crystal; space group; system; functional; calculated band-gap energy [eV]
TiCu2F8; P-3m1; -; r²SCAN; 0.67
Bi2S2Se; Immm; (010) surface, 8.3 Å film; PBEsol; 0.63